Simulation summary

aqueous [Ni(NH3)2(H2O)4]²⁺ ion, octahedral, S = 1 by ωB97M-V/SMD//B3LYP-D4 with 12 explicit outer waters → total IAO charge on the outer water molecules 0.40 e
aqueous-phase [Sn(C6H5N3)(OH)(H2O)2]+, seesaw, singlet, ligand bound by 1 ring N, protonated at ring N; ligand, in any protonation state: benzotriazole by ωB97M-V/SMD//B3LYP-D4 with 12 explicit outer waters → total IAO charge on the outer water molecules 0.12 e
[RuF4(H2O)2] (solvent: water), octahedral, S = 1 by ωB97M-V/SMD//B3LYP-D4 with 12 explicit outer waters → total IAO charge on the outer water molecules 0.33 e
[Cu(NO3)(OH)(H2O)3] (solvent: water), square pyramidal, doublet, ligand bound by 1 O; ligand, in any protonation state: nitrate by ωB97M-V/SMD//B3LYP-D4 with 12 explicit outer waters → total IAO charge on the outer water molecules 0.10 e
aqueous [HfCl(OH)(H2O)6]²⁺ ion, eight-coordinate dodecahedral, singlet spin state by ωB97M-V/SMD//B3LYP-D4 with 12 explicit outer waters → total IAO charge on the outer water molecules 0.68 e
aqueous [Ga(C5H7O2)(H2O)4]²⁺ ion, octahedral, singlet, ligand bound by 2 carbonyl O; ligand, in any protonation state: acetylacetonate by ωB97M-V/SMD//B3LYP-D4 with 12 explicit outer waters → total IAO charge on the outer water molecules 0.62 e
aqueous-phase [Ge(HPO4)(OH)3]−, tetrahedral, singlet, ligand bound by 1 phosphoryl O, protonated at phosphoryl O; ligand, in any protonation state: phosphate by ωB97M-V/SMD//B3LYP-D4 with 12 explicit outer waters → total IAO charge on the outer water molecules -0.17 e
[Cu(HSO4)(H2O)3] (solvent: water), seesaw, singlet, ligand bound by 1 sulfuryl O, protonated at sulfuryl O; ligand, in any protonation state: sulfate by ωB97M-V/SMD//B3LYP-D4 with 12 explicit outer waters (remark: a species often fell apart among outer waters) → total IAO charge on the outer water molecules 0.19 e
aqueous-phase [Ga(H2PO4)2(H2O)4]+, octahedral, singlet, ligand bound by 2 phosphoryl O, protonated at phosphoryl O ×4; ligand, in any protonation state: phosphate by ωB97M-V/SMD//B3LYP-D4 with 12 explicit outer waters → total IAO charge on the outer water molecules 0.55 e
aqueous [In(C2H4N4)(OH)(H2O)4]²⁺ ion, octahedral, singlet, ligand bound by 1 ring N, protonated at ring N; ligand, in any protonation state: 3-amino-1,2,4-triazole by ωB97M-V/SMD//B3LYP-D4 with 12 explicit outer waters → total IAO charge on the outer water molecules 0.55 e
aqueous [Pd(C2O4)(H2O)2], square planar, singlet, ligand bound by 2 carboxyl O; ligand, in any protonation state: oxalate by ωB97M-V/SMD//B3LYP-D4 with 12 explicit outer waters → total IAO charge on the outer water molecules 0.20 e
aqueous [Ce(HO2)(H2O)6]²⁺ ion, square antiprismatic, doublet, ligand bound by 1 O and 1 OH, protonated at coordinated O; ligand, in any protonation state: peroxide by ωB97M-V/SMD//B3LYP-D4 with 12 explicit outer waters → total IAO charge on the outer water molecules 0.57 e
aqueous [In(HP2O7)(OH)(H2O)3]⁻, octahedral, singlet, ligand bound by 2 phosphoryl O, protonated at phosphoryl O; ligand, in any protonation state: pyrophosphate by ωB97M-V/SMD//B3LYP-D4 with 12 explicit outer waters → total IAO charge on the outer water molecules -0.03 e
aqueous [Bi(C2H5NO2)(OH)(H2O)3]²⁺, pentagonal pyramidal, singlet, ligand bound by 2 carboxyl O, protonated at amine N; ligand, in any protonation state: glycinate by ωB97M-V/SMD//B3LYP-D4 with 12 explicit outer waters → total IAO charge on the outer water molecules 0.46 e
aqueous-phase [Hg(C2H5NO2)(OH)(H2O)]+, seesaw, singlet, ligand bound by 1 amine N and 1 carboxyl O, protonated at carboxyl O; ligand, in any protonation state: glycinate by ωB97M-V/SMD//B3LYP-D4 with 12 explicit outer waters → total IAO charge on the outer water molecules 0.14 e
[PdCl4]2− in water, square planar, spin multiplicity 1 by ωB97M-V/SMD//B3LYP-D4 with 12 explicit outer waters → total IAO charge on the outer water molecules -0.30 e